1. In$_{2}$S (indium(I) sulfide) (No. 166), Pb$_\text{In}$ (3-fold site), 1 in every 16 substituted: DFT (LDA) near-Fermi-level density of states (DOS, window half-width ≈ 0.4 eV) 0.348 states/eV per atom
2. Co2FeSi (Fm-3m), Sb substituting for Co, 1 in 16: hybrid DFT (HSE06) near-Fermi-level density of states (DOS, window half-width ≈ 0.4 eV) 0.127 states/eV per atom, spin polarization around the Fermi energy 56.10 %, max. atomic spin moment m$_{s}$ 3.404 μ_B